First-principles data

r2SCAN meta-GGA predicts that As4 Cu1 Ni3 Sr2 in P-4m2 has a volume-specific absorption cross-section σ_abs/V of a small sphere in H₂O (400–700 nm) of 24 μm²/μm³ and a volume-specific absorption cross-section σ_abs/V of a small sphere in H₂O (700–1350 nm) of 7.7 μm²/μm³.
r2SCAN meta-GGA predicts that Ir2 Rh7 in P-31m has a volume-specific absorption cross-section σ_abs/V of a small sphere in H₂O (400–700 nm) of 6.3 μm²/μm³ and a volume-specific absorption cross-section σ_abs/V of a small sphere in H₂O (700–1350 nm) of 1.5 μm²/μm³.
r2SCAN meta-GGA predicts that CaCu2Al10 in Fmmm has a volume-specific absorption cross-section σ_abs/V of a small sphere in H₂O (400–700 nm) of 6.6 μm²/μm³ and a volume-specific absorption cross-section σ_abs/V of a small sphere in H₂O (700–1350 nm) of 1.9 μm²/μm³.
r2SCAN meta-GGA predicts that Mg2 Pd4 Sr3 in C2/m has a volume-specific absorption cross-section σ_abs/V of a small sphere in H₂O (400–700 nm) of 33 μm²/μm³ and a volume-specific absorption cross-section σ_abs/V of a small sphere in H₂O (700–1350 nm) of 7.6 μm²/μm³.
r2SCAN meta-GGA gives tungsten mononitride in Pnma a volume-specific absorption cross-section σ_abs/V of a small sphere in H₂O (400–700 nm) of 12 μm²/μm³ and a volume-specific absorption cross-section σ_abs/V of a small sphere in H₂O (700–1350 nm) of 4.6 μm²/μm³.
r2SCAN meta-GGA gives Ga8 Pt1 Zr2 in P4/mmm a volume-specific absorption cross-section σ_abs/V of a small sphere in H₂O (400–700 nm) of 14 μm²/μm³ and a volume-specific absorption cross-section σ_abs/V of a small sphere in H₂O (700–1350 nm) of 3.9 μm²/μm³.
r2SCAN meta-GGA predicts that SrIrIn3Ga in Pmma has a volume-specific absorption cross-section σ_abs/V of a small sphere in H₂O (400–700 nm) of 14 μm²/μm³ and a volume-specific absorption cross-section σ_abs/V of a small sphere in H₂O (700–1350 nm) of 3.5 μm²/μm³.
r2SCAN meta-GGA gives Ba1 Pd1 Zn3 in Cmcm a volume-specific absorption cross-section σ_abs/V of a small sphere in H₂O (400–700 nm) of 20 μm²/μm³ and a volume-specific absorption cross-section σ_abs/V of a small sphere in H₂O (700–1350 nm) of 4.6 μm²/μm³.
r2SCAN meta-GGA predicts that Ga2 In1 Mg6 in Immm has a volume-specific absorption cross-section σ_abs/V of a small sphere in H₂O (400–700 nm) of 8.5 μm²/μm³ and a volume-specific absorption cross-section σ_abs/V of a small sphere in H₂O (700–1350 nm) of 2.6 μm²/μm³.
r2SCAN meta-GGA predicts that Ga1 Si1 Y1 in Imma has a volume-specific absorption cross-section σ_abs/V of a small sphere in H₂O (400–700 nm) of 15 μm²/μm³ and a volume-specific absorption cross-section σ_abs/V of a small sphere in H₂O (700–1350 nm) of 4.2 μm²/μm³.
r2SCAN meta-GGA predicts that RhIrGe2 in P21/m has a volume-specific absorption cross-section σ_abs/V of a small sphere in H₂O (400–700 nm) of 12 μm²/μm³ and a volume-specific absorption cross-section σ_abs/V of a small sphere in H₂O (700–1350 nm) of 5.9 μm²/μm³.
r2SCAN meta-GGA predicts that Ti4WC4N in R-3m has a volume-specific absorption cross-section σ_abs/V of a small sphere in H₂O (400–700 nm) of 13 μm²/μm³ and a volume-specific absorption cross-section σ_abs/V of a small sphere in H₂O (700–1350 nm) of 9.7 μm²/μm³.
r2SCAN meta-GGA predicts that Al2 Au2 Zn1 in Pmmn has a volume-specific absorption cross-section σ_abs/V of a small sphere in H₂O (400–700 nm) of 17 μm²/μm³ and a volume-specific absorption cross-section σ_abs/V of a small sphere in H₂O (700–1350 nm) of 4.5 μm²/μm³.
r2SCAN meta-GGA gives Ca3 Ge5 in P-62m a volume-specific absorption cross-section σ_abs/V of a small sphere in H₂O (400–700 nm) of 11 μm²/μm³ and a volume-specific absorption cross-section σ_abs/V of a small sphere in H₂O (700–1350 nm) of 7.7 μm²/μm³.
r2SCAN meta-GGA predicts that Ir3 Nb1 in P6_3/mmc has a volume-specific absorption cross-section σ_abs/V of a small sphere in H₂O (400–700 nm) of 5.6 μm²/μm³ and a volume-specific absorption cross-section σ_abs/V of a small sphere in H₂O (700–1350 nm) of 3.7 μm²/μm³.
r2SCAN meta-GGA predicts that Ti5Sn2As2 in Cmce has a volume-specific absorption cross-section σ_abs/V of a small sphere in H₂O (400–700 nm) of 15 μm²/μm³ and a volume-specific absorption cross-section σ_abs/V of a small sphere in H₂O (700–1350 nm) of 6.0 μm²/μm³.